We ran GGA-PBEsol on Ta_Hf (6-fold site) in Hf10Sb4SnV (space group C2) (1 in 20) and found that its substitution energy is 0.46 eV. We ran HSE06 on Hf substituting for Sr in Sr2Pt3NiAl4 (space group C222) (1 in 6) and found that its substitution energy is 0.77 eV. When F_O in Al3La9O2 (space group P-3m1) (1 in 4) is calculated with r2SCAN+D3(BJ)-ATM, the substitution energy is 0.85 eV. We ran HSE06 on P_Si in hexagonal Si2W (space group P6222) (1 in 18) (remark: doubtful: it includes the strain energy of another functional's geometry) and found that its substitution energy is 1.42 eV.